First-principles data

We ran r2SCAN on Pt5SnSi (P4/mmm) and found that its absorption of a small sphere in water (400 to 700 nm) is 12 μm²/μm³ and its absorption of a small sphere in water (700 to 1350 nm) is 2.3 μm²/μm³.
We ran r2SCAN on Al7Sr3Zn2 (R-3m, #166) and found that its absorption of a small sphere in water (400 to 700 nm) is 14 μm²/μm³ and its absorption of a small sphere in water (700 to 1350 nm) is 3.8 μm²/μm³.